Simulation summary

(010) ScBiSe3 surface (P21/m), 3.9-Å-thick slab by PBEsol => surface energy γ 0.4 J/m²
PtCu3 (I4/mmm) by r²SCAN => lattice parameter a 3.729 Å, lattice parameter c 7.205 Å, calculated density 12.78 g/cc, average nearest-neighbor distance 2.593 Å, minimum distance between any two atoms 2.593 Å
HfTi2Ga2 (P4/mbm) by PBEsol+DMFT => largest long-lived d-shell local moment in the paramagnetic state 0.195 Bohr magnetons, largest instantaneous d-electron local moment 1.652 Bohr magnetons, mass enhancement factor 1.146
MgHf2O5 (Cmcm) by optB88-vdW => calculated E_gap 4.9 eV
(100) Cd4MnS4Se surface (I-4), 9.2-Å-thick slab by PBEsol => ionization energy 5.0 eV
(100) LiFeCl4 surface (I-4), 5.6-Å-thick slab by r²SCAN => maximum atom-resolved spin moment 3.899 Bohr magnetons
YbPt2 (Fd-3m), Ir substituting for Pt, 1 in 16 by PBEsol (remark: doubtful) => density of electronic states g(E) within roughly 0.4 eV on either side of the Fermi level 4.295 states/eV per atom
Sc2SbAsO8 (P-1) by LAK => mean atomic volume 11 A^3/atom
Ga7P2As4Sb (Cm), P_Ga^× defect (site 7 of 7), 42-atom cell, chemical potentials of the pure elements by optB88-vdW (remark: doubtful: it includes the strain energy of another functional's geometry) => defect formation enthalpy ΔH_f 2.4 eV
Sc3Ga (P63/mmc), (0001) surface, 9.8 Å film by MS0 (remark: doubtful: it includes the strain energy of another functional's geometry) => surface energy γ 1.2 J/m²
Zr2TaNb3N6 (Pm) by r²SCAN => lattice parameter a 3.027 Å, lattice parameter b 5.569 Å, lattice parameter c 8.021 Å
IrRh4, film, in (110) orientation,, film thickness ~8 Å, {210}-oriented with respect to the parent cubic axes, Cu in place of the outermost Rh by mBEEF => density of electronic states g(E) within roughly 0.2 eV on either side of the Fermi level 1.127 states/eV per atom